Calculated properties

r2SCAN predicts that La2Pt3AuSb4 [P-4m2] has an average interband ε₂ between 800 and 2500 nm of 34. r²SCAN+rVV10 predicts that NaBaAgSnSe4 [I-4] has an energy above hull (E_hull) of 8 meV atom⁻¹, an energy of cohesion of 3.69 eV/atom, a mass per unit volume of 5.11 g cm⁻³ and a spin-orbit-corrected formation energy per atom of -1.089 eV/atom. r²SCAN+rVV10 shifted to the HSE06 gap predicts that Ag2BeSiTe4 [I-4] has a RI (long-wavelength limit) of 2.94, an ion-clamped dielectric constant of 8.65, a real part of the complex refractive index at 589 nm of 3.55, a long-wavelength birefringence of 0.035, a birefringence at 589 nm of 0.029 and an absorption threshold for vertical transitions at α = 1 μm⁻¹ of 2.07 eV. r²SCAN+U predicts that Zn2TaMoO6 [P21/m] has a single-crystal elastic constant C11 of 318 GPa, a single-crystal elastic constant C12 of 123 GPa, a single-crystal elastic constant C13 of 149 GPa, a single-crystal elastic constant C22 of 340 GPa, a single-crystal elastic constant C23 of 125 GPa and a single-crystal elastic constant C33 of 328 GPa. r²SCAN+rVV10 gives Sn3As4 [C2/m] a product of resistivity and electron mean free path along the least favourable axis of 87.9 ×10⁻¹⁶ Ω m². r2SCAN gives CaRhAsF [P4/nmm] an orbital-resolved DOS at E_F for Ca 3d (eV⁻¹ per Ca atom) of 0.18, an orbital-resolved DOS at E_F for Rh 4d (eV⁻¹ per Rh atom) of 0.97, an orbital-resolved DOS at E_F for As 4s (eV⁻¹ per As atom) of 0.002, an orbital-resolved DOS at E_F for As 4p (eV⁻¹ per As atom) of 0.50 and an orbital-resolved DOS at E_F for F 2p (eV⁻¹ per F atom) of 0.014. r²SCAN+U gives KSr2Cr2F11 [I4/mmm] a calculated electronic band gap of 4.17 eV. r2SCAN predicts that La4Ag3Au2 [P-3m1] has a CIE 1976 lightness of 81, a redness (a*) of 4, a yellowness (b*) of 9 and a CIELAB chroma C* of 9. r²SCAN+rVV10 predicts that Tl2CePuS4 [P2/m] has a nearest-neighbour bond length d(Pu–S) of 2.81 angstrom, a nearest-neighbour bond length d(Ce–S) of 2.85 angstrom and a nearest-neighbour bond length d(Tl–S) of 3.22 angstrom. r²SCAN+rVV10 predicts that Ba2In2Bi2P [C2/m] has a formation enthalpy of -0.74 eV/atom. r²SCAN+rVV10 shifted to the HSE06 gap gives K2PdAs2 [Cmcm] a RI (long-wavelength limit) of 2.85, an ion-clamped dielectric constant of 8.10, a real part of the complex refractive index at 589 nm of 4.01, a long-wavelength birefringence of 0.210, a birefringence at 589 nm of 0.912 and an absorption threshold for vertical transitions at α = 1 μm⁻¹ of 1.98 eV. r²SCAN+U predicts that SrMnNpO5 [P-1] has a conduction-band effective mass of 3.00 m_0. r²SCAN+rVV10 gives RbSnICl2 [P21/m] a Rb 4p orbital occupancy per atom of 6.0, a rubidium 4p band centre (filled states only, valence band top at zero) of -10.02 eV, a Sn 5s orbital occupancy per atom of 1.8, a tin 5s band centre (filled states only, valence band top at zero) of -5.14 eV, a Sn 5p orbital occupancy per atom of 1.7 and an I 5p orbital occupancy per atom of 5.4. r²SCAN+rVV10 gives Rb3Ba2NpTe6 [C2/m] a neptunium 5f band centre (filled states only, valence band top at zero) of -0.90 eV, a Te 5s orbital occupancy per atom of 1.8, a tellurium 5s band centre (filled states only, valence band top at zero) of -9.43 eV, a Te 5p orbital occupancy per atom of 4.9 and a tellurium 5p band centre (filled states only, valence band top at zero) of -1.03 eV. r2SCAN gives Mo3Mn8Si8 [Pnma] a total magnetic moment per atom of 0.00 μB/atom. r²SCAN+rVV10 gives C15H10BBrF2N2 [P-1] a ΔE(VB1–VB2) of 0.03 eV.